Formula, Symmetry, Method, Result
Ag₄SbSe₅, I4/m, r2SCAN, Fermi velocity (RMS average) 4.88 10⁵ m/s; unscreened plasma frequency along a 3.07 eV; Drude plasma frequency for E ∥ b 3.07 eV; plasma frequency for light polarized along c 4.72 eV
LaYTe3, Pnma, "r2SCAN, harmonic", "lowest zone-center optical phonon frequency from r2SCAN (imaginary modes shown as negative) 51 1/cm; highest Γ-point phonon frequency without LO-TO splitting (r2SCAN) 176 1/cm; lowest r2SCAN phonon frequency at zone-boundary points q = G/2 (negative if imaginary) 28 1/cm; frequency of the most unstable phonon mode from r2SCAN (negative, or 0 if all modes are stable) 0 1/cm; highest lattice vibrational frequency from the r2SCAN meta-GGA 183 1/cm; first moment of the normalized r2SCAN phonon density of states 103 1/cm"